DFT results

[r2SCAN + T-matrix and Boltzmann transport] β-Ga2O3 (C2/m), La on Ga's site, octahedral Ga site, neutral, 1e20 defects/cm³ (remark: this method missed its lab check): mean phonon-defect scattering rate from the force-constant change alone (1.5 THz) = 89 ns⁻¹, mean phonon-defect scattering rate from the force-constant change alone (2 THz) = 39 ns⁻¹, mean phonon-defect scattering rate from the force-constant change alone (3 THz) = 61 ns⁻¹, mean phonon-defect scattering rate from the force-constant change alone (4 THz) = 90 ns⁻¹, mean phonon-defect scattering rate from the force-constant change alone (6 THz) = 78 ns⁻¹
[DFT-r2SCAN] F at the fcc Ir Σ5 (310)[001] symmetric tilt GB, solute replacing Ir at 1.2 Å from the GB plane, coverage of 1 atom per 0.94 nm² (remark: this method missed its lab check): segregation energy from a substitutional site in bulk Ir (negative if bound) = -1.05 eV